First-principles data

- RuCo3Ge3Si in R3, rhombohedral: GGA-PBEsol lattice constant a 6.539 Å, lattice constant c 7.942 Å, density 8.874 g/cm³, mean distance to the nearest neighbour 2.331 Å
- tantalum silicide TaSi2 in C2/m, monoclinic, [001] axis strained uniaxially by -2%: r²SCAN lattice constant a 9.397 Å, lattice constant b 2.811 Å, lattice constant c 8.046 Å, density 8.166 g/cm³, mean distance to the nearest neighbour 2.577 Å, shortest distance from Si to its first shell of neighbours 2.517 Å; vs measured: unstrained TaSi2 (P6222): density 9.14 g/cm³ (given as specific gravity)
- cobalt germanide CoGe2 in Cmce, orthorhombic: r²SCAN lattice constant a 10.79 Å, lattice constant b 5.600 Å, lattice constant c 5.602 Å, density 8.015 g/cm³, mean distance to the nearest neighbour 2.446 Å, shortest distance from Co to its first shell of neighbours 2.440 Å; vs measured: CoGe2 (face-centered orthorhombic): density 7.5 g/cm³
- intermetallic Ni2In3 in P-3m1, trigonal, [11-20] axis strained uniaxially by +1.5%: r²SCAN lattice constant a 4.376 Å, lattice constant c 5.301 Å, density 8.637 g/cm³, mean distance to the nearest neighbour 2.625 Å, shortest distance from Ni to its first shell of neighbours 2.623 Å, longest distance from Ni to its first shell of neighbours 2.969 Å; vs measured: unstrained Ni2In3 (δ', D5_13, P-3m1): a = 4.387, c = 5.295 Å
- XeF2 in I4/mmm: HSE06+D3 lattice constant a 4.394 Å, lattice constant c 7.153 Å, density 4.071 g/cm³, mean distance to the nearest neighbour 1.995 Å; vs measured: a = 4.32, c = 6.99 Å (body-centered tetragonal), density 4.32 g/cm³ (tetragonal, single crystal, from unit cell, X-ray and neutron diffraction)
- L10 VIr in P4/mmm: r²SCAN lattice constant a 2.745 Å, lattice constant c 3.637 Å, density 14.73 g/cm³, mean distance to the nearest neighbour 2.660 Å; vs measured: a = 2.74, c = 3.68 Å (tetragonally distorted CsCl type)
- 3R-Lu2CCl2: r2SCAN+D3(BJ) lattice constant a 3.586 Å, lattice constant c 27.07 Å, density 7.151 g/cm³, mean distance to the nearest neighbour 2.542 Å, shortest distance from C to its first shell of neighbours 2.441 Å, longest distance from C to its first shell of neighbours 2.441 Å; vs measured: a = 3.602, c = 27.16 Å (3R)
- intermetallic Ti2NbCu6Al3 in P4/mmm, tetragonal, -0.5% biaxial strain parallel to (001): GGA-PBEsol lattice constant a 2.827 Å, lattice constant c 20.11 Å, density 6.727 g/cm³, mean distance to the nearest neighbour 2.566 Å, shortest distance from Ti to its first shell of neighbours 2.672 Å, longest distance from Ti to its first shell of neighbours 2.827 Å
- Hf6CN5 in C2/m, monoclinic, [010] axis strained uniaxially by -1.6%: GGA-PBEsol lattice constant a 13.94 Å, lattice constant b 3.138 Å, lattice constant c 6.421 Å, density 14.01 g/cm³, mean distance to the nearest neighbour 2.234 Å, shortest distance from Hf to its first shell of neighbours 2.228 Å
- ZrTi6C2N5 in Cm, monoclinic, [010] axis strained uniaxially by -2%: r²SCAN lattice constant a 9.725 Å, lattice constant b 4.229 Å, lattice constant c 6.893 Å, density 5.593 g/cm³, mean distance to the nearest neighbour 2.102 Å, shortest distance from Ti to its first shell of neighbours 2.072 Å
- zinc tungsten oxide ZnWO4 in C2/c, monoclinic: r2SCAN+rVV10 lattice constant a 6.456 Å, lattice constant b 12.32 Å, lattice constant c 4.776 Å, density 7.348 g/cm³, mean distance to the nearest neighbour 1.851 Å, β of the conventional cell 131.8 °; vs measured: ZnWO4 (P2/c): density 7.8 g/cm³ (experimental density)
- Ge3Se4 in C2/m, monoclinic, -0.8% biaxial strain parallel to (010): r²SCAN lattice constant a 14.37 Å, lattice constant b 3.777 Å, lattice constant c 6.543 Å, density 5.568 g/cm³, mean distance to the nearest neighbour 2.630 Å, shortest distance from Se to its first shell of neighbours 2.586 Å